## gamma-InSe (space group R3m), +1% uniaxial strain along [0001]
PBE+D3(BJ) results
lattice constant a: 4.031 angstrom
cell length c: 25.15 angstrom
theoretical density: 5.454 g/cm³
⟨dNN⟩: 2.661 angstrom
shortest Se–neighbor distance in the first coordination shell: 2.660 angstrom
first-shell Se bond distance (max.): 2.661 angstrom
expt.: unstrained InSe (rhombohedral, R3m): density 5.53 g/cm³; unstrained InSe (γ-3R, R3m): a = 4, c = 24.946 Å (single crystal)